Calculated properties

- La5Si3 deposited on Si(001), with Te segregation: DFT-r2SCAN specific interfacial energy -0.30 J/m^2
- Ni3Sn4 deposited on AlGaN2(10-10): DFT-r2SCAN specific interfacial energy 1.92 J/m^2
- largely disordered CrHf–a-ZrO2 interface, with 4.5 interfacial O atoms per nm²: DFT-r2SCAN (remark: a learned potential made the glass; this method failed its lab check) metal gate effective work function 3.532 eV
- Pm-3m BaZrO3(100) on P63/mmc Ti(10-10): r2SCAN+rVV10 (remark: an idealized interface; this method failed its lab check) frozen-ion inverse interfacial capacitance -2.7 m²/F, added EOT (electronic response only) -0.9 Å